1. third transition state for cleavage of the Si-Ge bond of SiH(OH)2-GeH3, a cluster model of SiGe, by HF2⁻ in the presence of NH4⁺ in aqueous solution, 3 further explicit waters, etchant at 1 mol/L, its parts already together, associative path; at this point: H transfer: B3LYP-D4/C-PCM Si(central)–Ge(leaving) bond length 6.144 Å, magnitude of the imaginary wavenumber 983 1/cm